* Ru3Co2Ni [No. 156], (11-20) facet, 6.6 Å thick film: GGA-PBEsol mean distance to the nearest neighbour 2.429 Å, distance between the film's outermost nuclei 5.247 Å, shortest distance between two atoms 2.321 Å